According to r2SCAN+rVV10, tetragonal CmPoBr (P4/nmm) has an average Bader volume of Cm of 21.6 Å³, an average volume of polonium atoms by Bader partitioning of 41.1 Å³ and an average volume of bromine atoms by Bader partitioning of 26.5 Å³. At the r2SCAN level, tetragonal Sn4Zn3ScSr2 (P-4m2) shows an average volume of strontium atoms by Bader partitioning of 21.1 Å³, an average volume of scandium atoms by Bader partitioning of 14.0 Å³, an average volume of zinc atoms by Bader partitioning of 20.6 Å³ and an average volume of tin atoms by Bader partitioning of 34.4 Å³. According to r2SCAN+rVV10, triclinic C15H8Br2O3 (P-1) has an average volume of carbon atoms by Bader partitioning of 9.7 Å³, an average volume of hydrogen atoms by Bader partitioning of 6.0 Å³, an average volume of oxygen atoms by Bader partitioning of 16.0 Å³ and an average volume of bromine atoms by Bader partitioning of 38.2 Å³. At the r2SCAN+U level, KAg2NpCl8 (P-1) shows an average volume of potassium atoms by Bader partitioning of 23.0 Å³, an average volume of silver atoms by Bader partitioning of 19.8 Å³, an average volume of neptunium atoms by Bader partitioning of 18.2 Å³ and an average volume of chlorine atoms by Bader partitioning of 32.2 Å³. According to r2SCAN, hexagonal Ru3Cr (P63/mmc) has an average volume of chromium atoms by Bader partitioning of 9.6 Å³ and an average volume of ruthenium atoms by Bader partitioning of 14.7 Å³. At the r2SCAN+rVV10 level, monoclinic C7H9FO2 (C2/c) shows an average volume of carbon atoms by Bader partitioning of 9.6 Å³, an average volume of hydrogen atoms by Bader partitioning of 5.9 Å³, an average volume of oxygen atoms by Bader partitioning of 15.5 Å³ and an average volume of fluorine atoms by Bader partitioning of 14.3 Å³. According to r2SCAN, orthorhombic Ga3La2Ge (Fmmm) has an average volume of lanthanum atoms by Bader partitioning of 24.1 Å³, an average volume of gallium atoms by Bader partitioning of 22.4 Å³ and an average volume of germanium atoms by Bader partitioning of 25.6 Å³. According to r2SCAN+rVV10, monoclinic FrAtCl4 (C2/c) has an average volume of francium atoms by Bader partitioning of 41.5 Å³, an average volume of astatine atoms by Bader partitioning of 31.2 Å³ and an average volume of chlorine atoms by Bader partitioning of 33.2 Å³. At the r2SCAN+rVV10 level, orthorhombic AuMgKSe2 (Cmme) shows an average volume of potassium atoms by Bader partitioning of 22.8 Å³, an average volume of magnesium atoms by Bader partitioning of 6.3 Å³, an average volume of gold atoms by Bader partitioning of 28.2 Å³ and an average volume of selenium atoms by Bader partitioning of 37.6 Å³. According to r2SCAN, tetragonal Al3Cu4MgLa2 (P-4m2) has an average volume of lanthanum atoms by Bader partitioning of 23.0 Å³, an average volume of magnesium atoms by Bader partitioning of 7.1 Å³, an average volume of copper atoms by Bader partitioning of 24.4 Å³ and an average volume of aluminum atoms by Bader partitioning of 14.0 Å³. At the r2SCAN level, orthorhombic Zn3PdTi2 (Fmmm) shows an average volume of titanium atoms by Bader partitioning of 11.4 Å³, an average volume of palladium atoms by Bader partitioning of 20.1 Å³ and an average volume of zinc atoms by Bader partitioning of 15.4 Å³. At the r2SCAN+U level, monoclinic MoP2O7 (C2) shows an average volume of molybdenum atoms by Bader partitioning of 10.6 Å³, an average volume of phosphorus atoms by Bader partitioning of 2.7 Å³ and an average volume of oxygen atoms by Bader partitioning of 14.8 Å³. According to r2SCAN, cubic In4Ni4Sr3 (I-43m) has an average volume of strontium atoms by Bader partitioning of 20.3 Å³, an average volume of nickel atoms by Bader partitioning of 17.1 Å³ and an average volume of indium atoms by Bader partitioning of 29.6 Å³. At the r2SCAN level, orthorhombic AlSr2Ge (Amm2) shows an average volume of strontium atoms by Bader partitioning of 22.8 Å³, an average volume of aluminum atoms by Bader partitioning of 33.8 Å³ and an average volume of germanium atoms by Bader partitioning of 44.3 Å³. At the r2SCAN level, trigonal Rb3BiP2O8 (P-3m1) shows an average volume of rubidium atoms by Bader partitioning of 25.4 Å³, an average volume of bismuth atoms by Bader partitioning of 17.3 Å³, an average volume of phosphorus atoms by Bader partitioning of 2.8 Å³ and an average volume of oxygen atoms by Bader partitioning of 17.1 Å³. At the r2SCAN level, Sr2IrSn2 (C2/m) shows an average volume of strontium atoms by Bader partitioning of 20.9 Å³, an average volume of iridium atoms by Bader partitioning of 31.6 Å³ and an average volume of tin atoms by Bader partitioning of 34.9 Å³.